Computed values

ruthenium (Ru) (P63/mmc), (0001) cleavage through a layer of interstitial N, 1 N per 4 primitive in-plane unit cells (planar density 3.95 × 10¹⁴ cm⁻²), electrically neutral cell, fracture plane between layers initially 2.13 Å apart | PBEsol on rescaled r²SCAN geometries (remark: not checked against measurements) | change in relaxed work of separation per N atom (bulk-to-surface segregation energy, negative if embrittling) -2.92 eV | relative change in relaxed cleavage energy compared with the pristine crystal -30.4 % | energy per unit cross-sectional area to cleave into two relaxed surfaces 4.26 J m⁻²
rhodium (Rh) (Fm-3m), (111) cleavage through a layer of interstitial N, 1 N per 4 primitive in-plane unit cells (planar density 4.0 × 10¹⁴ cm⁻²), electrically neutral cell, fracture plane between layers initially 2.19 Å apart | r²SCAN (remark: not checked against measurements) | change in relaxed work of separation per N atom (bulk-to-surface segregation energy, negative if embrittling) -2.17 eV | relative change in relaxed cleavage energy compared with the pristine crystal -30.6 % | energy per unit cross-sectional area to cleave into two relaxed surfaces 3.15 J m⁻²
copper (Cu) (Fm-3m), (111) cleavage through a layer of interstitial N, 1 N per 4 primitive in-plane unit cells (planar density 4.52 × 10¹⁴ cm⁻²), electrically neutral cell, fracture plane between layers initially 2.06 Å apart | r²SCAN (remark: not checked against measurements) | change in relaxed work of separation per N atom (bulk-to-surface segregation energy, negative if embrittling) -0.70 eV | relative change in relaxed cleavage energy compared with the pristine crystal -16.1 % | energy per unit cross-sectional area to cleave into two relaxed surfaces 2.64 J m⁻²